Calculated properties

| formula | symmetry | case | method | remark | result |
|---|---|---|---|---|---|
| interstitial Sn in amorphous Si$_4$O$_5$N$_2$ | - | charge 0, mean over cells | r2SCAN | not checked against measurements; a learned potential made the glass; a lower path may be missing | barrier to migrate 10 Å from its lowest site 3.53 eV |
| gas-phase ion-pair formation e⁻ + Co(acac)(C2H4) → Co(C2H4)⁺ + acac⁻ + e⁻ | - | acac: acetylacetonato | PBE0-D3(BJ)//ωB97X-D3(BJ) | not checked against measurements | thermochemical threshold energy at 0 K 8.07 eV |
| ZrAl3 | I4/mmm | D023 structure, in shear on (001) along [010], other stresses relaxed | RPBE | - | true shear stress (at 21% shear strain) 12.0 GPa; true shear stress (at 22.8% shear strain) 12.4 GPa; true shear stress (at 24.5% shear strain) 12.3 GPa; true shear stress (at 24.9% shear strain) 6.26 GPa; true shear stress (at 25.4% shear strain) 5.84 GPa; true shear stress (at 26.2% shear strain) 5.09 GPa |
| monoclinic HfO$_2$ | - | La–Nb defect pair (La$_{\mathrm{Hf}}$–Nb$_{\mathrm{Hf}}$), charge +2, spin 1, about C1 symmetry, nucleus: Nb with 7 O at 1.87 to 2.27 Å, part of the defect, 7.77 Å from the atom with the most spin | DD-PBE0 on HSE06 geometries | transition-metal guests' couplings missed their lab check | isotropic ⁹³Nb hyperfine coupling a -0.08 MHz; axial ⁹³Nb hyperfine coupling b (A∥ = a + 2b) 0.10 MHz |
| H penetration into Pt(111) | - | the most weakly bound atom of an adsorbed layer of 10.6 H atoms/nm² (5 per cell), with the others left on the surface, from its most stable site up to 2.15 Å deep to that 2.15 to 4.3 Å deep, no tunneling | BEEF-vdW + harmonic transition-state theory on rescaled rev-vdW-DF2 geometries and vibrations | not checked against measurements | log10 of the rate constant in s⁻¹ (200 °C) 10.5; log10 of the rate constant in s⁻¹ (300 °C) 10.9; log10 of the rate constant in s⁻¹ (400 °C) 11.2 |
| clean β-Ga$_2$O$_3$(010) slab | - | Ti atom (in Cl3Ti; bonded to 3 Cl, and to 2 O of the surface) of the adsorbed product of the step TiCl4 → TiCl3* + Cl*, coverage 0.73 per nm² | PBEsol ΔSCF on r²SCAN+rVV10 geometries | its lab check passed, but had no case like this; the surface is metastable, as it has a lower form; its calibration, in a metal, may not carry over; the product may have lower forms; less sure, as electrons probably drifted into a level that the hole pulls down; less sure for a transition metal in a compound | core-level Ti 2p3/2 binding energy (from the vacuum level of the adsorbate-free surface, calibrated to one measured line) 463.32 eV |
| alpha-Al$_2$O$_3$(0001) bearing 5.1 terminal OH/nm² and 5.1 bridging OH/nm² | - | etch step *Al + *OH + HCl(g) + H2O(g) → *Al-Cl + H2O(g) + H2O(g) (HCl turning OH into H2O, with H2O as the proton's relay), 1.37 nm² cell | r²SCAN+rVV10 | - | theoretical gap of the thin slab with its surface states (before the step) 5.72 eV; theoretical gap of the thin slab with its surface states (after the step, with any gaseous product gone) 5.73 eV |
| the aqueous cleavage of the Ti-N bond of TiF3-NHTi(OH)3 (a cluster model of the oxidised surface of a nitride of Ti) by HF2⁻ | - | 3 further explicit waters, etchant at 1 mol/L, a path on which the metal first binds the new group | ωB97M-V/C-PCM//B3LYP-D4 | this method missed its lab check; the change with temperature is unreliable; the metal has fewer neighbors than in many solids, so may react far more easily than its film; the metal may hold too few waters; ωB97M-V's barriers on metals are below measured ones; forms with a further bridge, which can be much lower, were left out | log10 of the Eyring rate per bond in s⁻¹ (80 °C, 1 mol/L of etchant) 5.5 |
| 3-atom rhenium cluster on the bare (001) face of β-Mo$_2$N | - | unreacted with the surface | r²SCAN+rVV10 | this method missed its lab check; rests on an intact structure that is metastable against reacting with the surface; the slab's magnetism may be an artefact; the heaped form may be barely stable, or a saddle | energy of the heaped or upright form less the flat-lying form 1.49 eV |
| diamond cubic Si | Fd-3m | interstitial C next to interstitial N, net spin 1 μB at charge 0 and 0 μB at charge -1 | HISS | - | mass-weighted displacement ΔQ between the charge states (0/-1) 0.77 amu^½ Å; largest displacement of an atom between the charge states (0/-1) 0.06 Å |
| Si–O bond cleavage in Si(OH)$_2$F-OSiH$_3$ (a cluster model of SiO$_2$) by H$_3$PO$_4$ in aqueous solution | - | 1 further explicit water, etchant at 1 mol/L, associative path | PBE0-D3(BJ)/SMD//B3LYP-D4 | this method missed its lab check | Gibbs energy of the reactant complex relative to the separated reactants (25 °C) 6.4 kJ/mol; Gibbs energy of the first transition state relative to the separated reactants (Si-O forms, 25 °C) 30.0 kJ/mol; Gibbs energy of the first intermediate relative to the separated reactants (adduct, 25 °C) 20.7 kJ/mol; Gibbs energy of the second transition state relative to the separated reactants (H transfer, 25 °C) 55.4 kJ/mol; Gibbs energy of the second intermediate relative to the separated reactants (adduct, 25 °C) 51.3 kJ/mol; Gibbs energy of the product complex relative to the separated reactants (25 °C) 21.2 kJ/mol |
| BN | F-43m | Be on B's site next to a vacancy of N, charge -1, spin 1/2, about Cs symmetry, nucleus: N with 4 B at 1.54 to 1.56 Å, 1.54 Å from the atom with the most spin, mean of 2 alike | r²SCAN on HSE06 geometries | in a test radical the isotropic part was over 25% off the all-electron value | isotropic ¹⁴N hyperfine coupling a 5.68 MHz; axial ¹⁴N hyperfine coupling b (A∥ = a + 2b) 1.37 MHz |
| amorphous In-Ga-Zn-O (In:Ga:Zn = 5:1:6) | - | O atom (neighbours Zn at 1.98 Å (which has 3 O), In at 2.05 Å (3 O), In at 2.20 Å (6 O), Zn at 2.38 Å (5 O); 2.9 Å from the defect) at an O vacancy holding one H (charge -1; as H on metal; the missing O was bonded to 1 In and 2 Zn; nearest metals Zn at 1.9 Å, Zn at 2.0 Å, In at 2.4 Å, In at 2.7 Å and Zn at 2.8 Å) | r2SCAN | such values missed their lab check; a learned potential made the glass; metals trap two of the electrons, and in HSE06 such forms are almost never as stable as charge +1 | quadrupole coupling C_Q of ¹⁷O -2.18 MHz; field-gradient asymmetry η 0.72 |
| aqueous reaction Sc(OH)$_2$(H$_2$O)-OSi(OH)$_3$ + H$_3$PO$_4$ (Sc–O cleavage, Sc silicate cluster model) | - | 3 further explicit waters, etchant at 1 mol/L, a path on which the metal first binds the new group | B3LYP-D4/C-PCM | this method missed its lab check; the metal has fewer neighbors than in many solids, so may react far more easily than its film; the metal may hold too few waters; ωB97M-V's barriers on metals are below measured ones; forms with a further bridge, which can be much lower, were left out | Gibbs energy rise at 25 °C (between the two points that set ωB97M-V's barrier) 54.3 kJ/mol |
| TiSi2 | Cmcm | Si migration by the vacancy mechanism, self-diffusion, axes a < c < b, rich limits set by the pure elements or spontaneous vacancies, ignoring other compounds | r2SCAN | this method missed its lab check; diffusion in real samples may be far faster | activation energy of diffusion with equilibrium vacancies (Ti-rich) 0.95 eV; activation energy of diffusion with equilibrium vacancies (Si-rich) 1.65 eV |
| amorphous In-Ga-O with In:Ga = 2:1 | - | In atom (bonded to 6 O; 3.74 Å from the defect) at an O vacancy (charge +2; the missing O was bonded to 1 In and 2 Ga; nearest metals Ga at 2.6 Å, In at 2.7 Å, In at 2.9 Å, Ga at 2.9 Å and Ga at 3.5 Å) | HSE06 on r²SCAN geometries | such values missed their lab check, which had only other elements; a learned potential made the glass; includes a lasting rearrangement of the glass | quadrupole coupling C_Q of ¹¹⁵In 168 MHz |